C4H12CdI2N4O4 in Fdd2 by MACE-MPA-0+D3(BJ) (machine-learned potential) => volume 13 Å³ per atom
Al2CuGeO5 in P3m1 by PBEsol+DMFT => largest lasting moment of a d shell in the paramagnet 0.006 μB, largest instantaneous moment of a d shell 0.195 μB, mass enhancement of the quasiparticles 1.000
HgAuSc₄C₂ in P-6m2 by WC (remark: doubtful: it includes the strain energy of another functional's geometry) => formation energy -0.6 eV per atom
Mn6NiBi2 in P-62m, -1% biaxial strain in the (10-10) plane by optB88-vdW (remark: doubtful) => spin polarisation near the Fermi level 30.58 %